{"compound": "TiCr2", "space_group": "P63/mmc", "system": "on the lattice of HfCr2", "method": "GGA-PBEsol", "DOS within ~0.4 eV of E_F [states/eV per atom]": 0.858}
{"compound": "PtHgIn", "space_group": "P3m1", "system": "P3m1 order with 33% unlike pairs", "method": "optB88-vdW", "DOS within ~0.4 eV of E_F [states/eV per atom]": 0.403, "energy per atom referenced to the P3m1-ordered phase with 67% unlike pairs [meV atom⁻¹]": -9.158}
{"compound": "ZrIrCo5Ge6", "space_group": "Cmm2", "method": "GGA-PBEsol", "DOS within ~0.4 eV of E_F [states/eV per atom]": 0.667}
{"compound": "ordered Ta2.5Nb2.5Si3", "space_group": "I-4", "system": "+1.6% biaxial strain in the (001) plane", "method": "AM05", "DOS within ~0.4 eV of E_F [states/eV per atom]": 0.410}
{"compound": "NbMoSn2S8", "space_group": "Pmm2", "system": "+2.25% biaxial strain in the (010) plane, other dimensions held", "method": "PBE+D3(BJ)", "DOS within ~0.4 eV of E_F [states/eV per atom]": 0.437, "strain energy per atom [meV atom⁻¹]": 9.113, "half-trace of the in-plane stress tensor (compression negative) [GPa]": 3.168}
{"compound": "FePt2Ni", "space_group": "Cmmm", "method": "DFT-LDA", "DOS within ~0.4 eV of E_F [states/eV per atom]": 1.240, "largest atomic spin magnetic moment [μ_B]": 2.826}
{"compound": "W2Mn3Si", "space_group": "P63/mmc", "system": "-3.6% uniaxial strain along [0001]", "method": "SCAN", "DOS within ~0.4 eV of E_F [states/eV per atom]": 0.721, "degree of spin polarisation around E_F [%]": 37.13, "largest atomic spin magnetic moment [μ_B]": 1.657}
{"compound": "Hf2TaGeO8", "space_group": "Pmm2", "system": "at 6 GPa", "method": "MS2", "DOS within ~0.4 eV of E_F [states/eV per atom]": 0.175}
{"compound": "MoW2S9", "space_group": "Cmmm", "system": "at 3 GPa", "method": "r2SCAN meta-GGA", "DOS within ~0.4 eV of E_F [states/eV per atom]": 0.547}
{"compound": "PtNi5", "space_group": "Cmmm", "system": "spins ferromagnetic", "method": "GGA-PBEsol", "DOS within ~0.4 eV of E_F [states/eV per atom]": 1.563, "degree of spin polarisation around E_F [%]": -59.38, "largest atomic spin magnetic moment [μ_B]": 0.683}
{"compound": "Ag3AsO4 (silver orthoarsenate)", "space_group": "P-43n", "system": "on the lattice of Ag3PO4", "method": "r2SCAN meta-GGA", "DOS within ~0.4 eV of E_F [states/eV per atom]": 0.249}
{"compound": "PbSi7C4Ge4", "space_group": "P3m1", "method": "revTPSS", "DOS within ~0.4 eV of E_F [states/eV per atom]": 0.156}